RhCl(PF₃)₂* + Si* → Rh(PF₃)₂* + SiCl* on Rh(100) by RPBE//rev-vdW-DF2 (remark: this method puts whole depositions too far uphill; a bond is so stretched that an adsorbate may be little more than its pieces; a ligand is bound by another atom than usual) -> reaction energy (each species adsorbed separately) -0.16 eV
reaction AlH₂F* → AlH₂* + F* on Al-terminated D023-ZrAl₃(110) by r2SCAN+rVV10//rev-vdW-DF2 (remark: this method puts whole depositions too far uphill) -> reaction energy (each species adsorbed separately) 0.26 eV
SiO₂(0001) (α-quartz) with a surface hydroxyl density of 9.7 nm⁻² in the form of geminal silanols, etch step (*O)2Si(OH)2 + HCl(g) + H2O(g) → (*O)2SiCl(OH) + H2O(g) + H2O(g) (HCl replacing OH, with H2O as the proton's relay), simulation cell with a 1.44 nm² cross-section parallel to the surface by rev-vdW-DF2//r2SCAN+rVV10 (remark: not checked against measurements) -> reaction energy (from the separated reactants to the separated products) 0.48 eV, reaction energy (from the separated reactants to the adsorbed products, before desorption) -0.18 eV, desorption energy of both gaseous products 0.66 eV
CH₂CHCHC(ads) → CHCHCHC(ads) + H(ads) on Al/Cu-terminated θ-CuAl₂(101) by r2SCAN+rVV10//rev-vdW-DF2 (remark: not checked against measurements; the surface itself rearranges) -> reaction energy (each species adsorbed separately) 0.24 eV
HI(ads) → H(ads) + I(ads) on CoSi₂(111) (Si termination) with 7.2 I nm⁻² preadsorbed, 1.12 nm² of surface per periodic cell by RPBE//rev-vdW-DF2 (remark: not checked against measurements) -> reaction energy (each species adsorbed separately) -0.37 eV
PtF* + H* -> Pt* + HF* on platinum(111) by optB88-vdW//rev-vdW-DF2 (remark: this method puts whole depositions too far uphill) -> reaction energy (each species adsorbed separately) 0.38 eV
Al(CH₃)₂* + NiCl₂* -> Al(CH₃)₂Cl* + NiCl* on Al-terminated Ni₂Al₃ (101̄1) by optB88-vdW//rev-vdW-DF2 (remark: this method puts whole depositions too far uphill) -> reaction energy (each species adsorbed separately) -0.24 eV
reaction IrO(EtCp)* → Ir(EtCp)* + O* on Ir(100) by RPBE//rev-vdW-DF2 (remark: this method puts whole depositions too far uphill; an adsorbate's ring lies on the surface, and has nearly left its metal) -> reaction energy (each species adsorbed separately) -0.94 eV
Si(100)-(2×1):H with one H per dimer atom, etch step (*Si)2(*SiH)Si(NH2) + HCl(g) → (*Si)2SiCl(NH2) + *SiH2 (HCl breaking the Si-Si dimer bond), computational cell spanning 1.18 nm² in the surface plane by HSE06-D3(BJ)//r2SCAN+rVV10 with a ωB97M-V cluster correction (remark: not checked against measurements) -> reaction energy (from the separated reactants to the product) -1.15 eV
reaction Si(CH3)3(N(C(CH3)(NCH(CH3)2))(CH(CH3)2))* → Si(CH3)2(N(C(CH3)(NCH(CH3)2))(CH(CH3)2))* + CH3* on Co(0001) by r2SCAN+rVV10//rev-vdW-DF2 (remark: not checked against measurements) -> reaction energy (each species adsorbed separately) -1.08 eV
the reaction Ru(dmbd)(CO)3* → Ru(CH3C(CH2)C(CH2)CH2)(CO)3* + H* on Ru(10-15), dmbd: 2,3-dimethylbutadiene by rev-vdW-DF2 (remark: this method puts whole depositions too far uphill) -> reaction energy (each species adsorbed separately) -0.22 eV
RuAl(110) bearing 4.0 F per nm² on the terrace, etch step *RuF + *F → RuF2(g) (the Ru is an adatom, and takes F from the terrace), simulation cell with a 1.00 nm² cross-section parallel to the surface by RPBE//r2SCAN+rVV10 (remark: not checked against measurements; its electronic state is in doubt; r2SCAN+rVV10's magnetism here may be an artefact; the open-shell product is less sure) -> reaction energy (to the separated products) 3.61 eV, desorption energy of the gaseous product 2.58 eV, desorption energy of the gaseous product (from its lowest adsorbed form found) 3.28 eV
Ta₂O₅ glass, reaction Ta-O + HCl → Ta-Cl + H-O of one molecule with one Ta-O bond, scission of a representative 1.93 Å bond, with 5 O around the attacked tantalum and 2 Ta subtending 135° at the leaving oxygen by PBE0-D3(BJ) on r2SCAN+rVV10 geometries (remark: the same calculation in r2SCAN+rVV10 missed its lab check on reaction energies; a learned potential made the glass; other bonds change too; the search is unsure in glasses with a metal; the molecule falls apart with no barrier; the attacked bond doesn't fully break) -> reaction energy (from the free gas and the empty glass, negative if favourable) 1.17 eV
otherwise H-covered 3C-SiC(001)-2×1, reaction H(g) + CH3* → CH2* + H2(g) (abstraction by a radical) at a surface Si atom, a neighbouring Si bears H, 1.52 nm² cell by r2SCAN+rVV10 (remark: not checked against measurements) -> reaction energy (from the separated reactants to the separated products) -0.40 eV, reaction energy (from the separated reactants to the adsorbed products, before desorption) -0.44 eV, desorption energy of the gaseous product 0.04 eV
reaction Cu(cod)* → Cu* + cod* on Al/Cu-terminated η2-CuAl(001) (axes b < c < a), cod: 1,5-cyclooctadiene by optB88-vdW//rev-vdW-DF2 (remark: this method puts whole depositions too far uphill) -> reaction energy (each species adsorbed separately) -0.08 eV
the reaction Ni(iPr-dad)* + O* → Ni* + CH3CH(CH3)NCH(O)CHNCH(CH3)CH3* on Ni(111), iPr-dad: 1,4-diisopropyl-1,4-diazabutadiene by r2SCAN+rVV10//rev-vdW-DF2 (remark: this method puts whole depositions too far uphill) -> reaction energy (each species adsorbed separately) 1.25 eV
otherwise clean Si(001)-2×1, with its top layer of Ge, reaction SnH2* → SnH* + H* (decomposition of an adsorbed fragment; the group's H moves to a surface Ge atom that is bonded to its site) bridging neighbouring atoms of two dimers in one row (Ge and Ge), 2.36 nm² cell by HSE06-D3(BJ)//r2SCAN+rVV10 (remark: not checked against measurements; the reference surface relaxed to a lower form) -> reaction energy -0.28 eV, reaction energy (to the product, at the best site found) -0.72 eV
Zn₂SiO₄ glass, reaction Zn-O + HF → Zn-F + H-O of one molecule with one Zn-O bond, one typical site: 1.95 Å bond, attacked Zn with 4 O neighbors, leaving O with 1 Si and 2 Zn neighbors, angles to the bond 109° and 135° by r2SCAN on r2SCAN+rVV10 geometries (remark: the same calculation in r2SCAN+rVV10 missed its lab check on reaction energies; a learned potential made the glass; other bonds change too; the search is unsure in glasses with a metal; the attacked bond doesn't fully break) -> reaction energy (from the free gas and the empty glass, negative if favourable) 0.45 eV
the reaction SiHCl3* → SiHCl2* + Cl* on Si-terminated Mo3Si(110) precovered with 7.4 Br per nm², 1.35 nm² cell by r2SCAN+rVV10//rev-vdW-DF2 (remark: not checked against measurements; an adsorbed state may be short-lived) -> reaction energy (each species adsorbed separately) 1.80 eV
As₂Se₃ glass, reaction Se-Se + HF → Se-F + H-Se of one molecule with one Se-Se bond, single Se–Se bond (2.35 Å) chosen for a low TS energy, attacked Se with 1 Se and 1 As neighbours, leaving Se with 1 Se and 1 As neighbours at an angle of 92° to the bond by r2SCAN+rVV10 (remark: this method missed its lab check on reaction energies; a learned potential made the glass; the attacked bond doesn't fully break) -> reaction energy (from the free gas and the empty glass, negative if favourable) 1.08 eV
5-coordinated surface site of GaF₃ (011̄2), ligand transfer F* + SiCl3(CH3) → Cl* + SiFCl2(CH3), which hands Cl to a top Ga atom (originally bonded to 5 F), simulation cell with a 2.01 nm² cross-section parallel to the surface by rev-vdW-DF2//r2SCAN+rVV10 (remark: not checked against measurements; the ligand ends on another atom) -> reaction energy (from the separated reactants to the separated products) -0.70 eV, desorption energy of the gaseous product 0.41 eV
Hf(NH₃)Cl₃(a) → HfCl₃(a) + NH₃(a), HfN(100), Hf/N termination by optB88-vdW//rev-vdW-DF2 (remark: this method puts whole depositions too far uphill) -> reaction energy (each species adsorbed separately) 0.16 eV
InGaZnO₄ glass, reaction Zn-O + CH3OH → Zn-OCH3 + H-O of one molecule with one Zn-O bond, for cleavage of one typical 1.95 Å bond between the Zn under attack (bound to 4 O) and the departing O (bound to 2 Zn and 2 In, at 93°, 93° and 127° to that bond) by r2SCAN+rVV10 (remark: this method missed its lab check on reaction energies; a learned potential made the glass; other bonds change too; the search is unsure in glasses with a metal; the molecule falls apart with no barrier; the attacked bond doesn't fully break; includes a lasting rearrangement of the glass) -> reaction energy (from the free gas and the empty glass, negative if favourable) 2.40 eV
the reaction CH2* → CH* + H* on Si-terminated TaSi2(10-12) precovered with 15.7 Si per nm², 1.53 nm² cell by RPBE//rev-vdW-DF2 (remark: not checked against measurements; the surface itself rearranges; the layer rearranges into a higher form than its reference, and a lower one may exist; an adsorbed state may be short-lived; the layer has a lower arrangement that the search missed; the layer is metastable) -> reaction energy (each species adsorbed separately) 0.43 eV
the reaction CpH* → (Cp)* + H* on Al-terminated NiAl(100) by optB88-vdW//rev-vdW-DF2 (remark: not checked against measurements) -> reaction energy (each species adsorbed separately) -0.10 eV
single-layer MoS₂ with one upper-sublayer S vacancy per 16 upper-sublayer S atoms, etch step SF4(g) → F (on 3 Mo) + SF3 (near the surface, with no covalent bond to it) (SF4 breaking its S-F bond), computational cell spanning 1.40 nm² in the surface plane by HSE06-D3(BJ)//r2SCAN+rVV10 (remark: not checked against measurements; its electronic state is in doubt; the path was followed in a higher electronic state) -> reaction energy (from the separated reactants to the product) -0.51 eV
SiI₃OCH(CH₃)₂* → CH₃CH(CH₃)O* + SiI₃* on the Si/Ti-terminated C54-TiSi₂(131) surface, indexed with a < b < c by RPBE//rev-vdW-DF2 (remark: not checked against measurements; an adsorbate has partly split) -> reaction energy (each species adsorbed separately) -1.30 eV
decomposition of CH₃CHCH₂N(CH₃)CH₃* into CH₃CHCHN(CH₃)CH₃* and H* over Ni/Si-terminated NiSi(010) (lattice constants ordered b < a < c) by RPBE//rev-vdW-DF2 (remark: not checked against measurements) -> reaction energy (each species adsorbed separately) 0.25 eV
Langmuir–Hinshelwood step NH₃* + F* → NH₂* + HF* on the (321) surface of Mo precovered with 10.8 F per nm², 1.11 nm² of surface per periodic cell by RPBE//rev-vdW-DF2 (remark: not checked against measurements) -> reaction energy (each species adsorbed separately) 0.46 eV